DFT results

| crystal | symmetry | case | functional | remark | result |
|---|---|---|---|---|---|
| free-standing (110) film of 3 cation layers cut from zinc blende (F-43m) GaN | - | indices based on a 4.5 × 4.5 × 4.5 Å unit cell, bare surfaces | one-shot HSE06 on r²SCAN+rVV10 orbitals and geometries | not checked against measurements | specific surface energy (mean of both faces) 2.02 J m⁻²; energy above the bulk wurtzite phase (P63mc) 1220.3 meV per cation; energy of the crystal that it was cut from relative to the bulk wurtzite (P63mc) phase 17.9 meV per cation |
| titanium trialuminide (Al3Ti) | I4/mmm | (101) slab, outer planes as cut: Al/Al/Ti/Al at depths of 0.0/0.9/1.8/2.6 Å, axes: 3.8 × 3.8 × 8.6 Å | optB88-vdW//rev-vdW-DF2 | not checked against measurements | specific surface energy (at mid-range chemical potentials) 1.57 J m⁻² |